Li3Pd3Al2 (R3m) was studied in r²SCAN, where its interband ε2 (0.5 eV) equals 80, its interband ε2 (0.75 eV) equals 54, its interband ε2 (1 eV) equals 39, its interband ε2 (1.25 eV) equals 23, its interband ε2 (1.5 eV) equals 14 and its interband ε2 (2 eV) equals 6.2.
monoclinic lanthanum platinum germanide (La₃Pt₄Ge₂) (C2/m) was studied in r²SCAN, where its interband ε2 (0.5 eV) equals 76, its interband ε2 (0.75 eV) equals 53, its interband ε2 (1 eV) equals 35, its interband ε2 (1.25 eV) equals 26, its interband ε2 (1.5 eV) equals 23 and its interband ε2 (2 eV) equals 13.
tetragonal Cu₂SnGeAs₄ (I4̄) was studied in r²SCAN, where its band centre from the Fermi level (filled shells, Ge 4s) equals -9.26 eV, its electrons per atom (filled shells, Ge 4p) equals 2.4, its electrons per atom (filled shells, As 4s) equals 1.7, its band centre from the Fermi level (filled shells, As 4s) equals -10.93 eV, its electrons per atom (filled shells, As 4p) equals 3.7 and its band centre from the Fermi level (filled shells, As 4p) equals -3.06 eV.
cubic tantalum oxide (TaO) (Pm3̄m) was studied in r²SCAN, where its elastic constant (C11) equals 611 GPa, its elastic constant (C12) equals 120 GPa and its elastic constant (C44) equals 146 GPa.